When O interstitial segregant at the (112)[1-10] symmetrical tilt grain boundary in CuAl2 (θ phase) (A = 0.83 nm² per solute) is calculated with RPBE (remark: not checked against measurements; the fracture surfaces are metastable), the solute-induced change in the work of separation per solute atom in the Rice-Wang model, solute staying where cleavage leaves it (negative = embrittling) is -0.01 eV.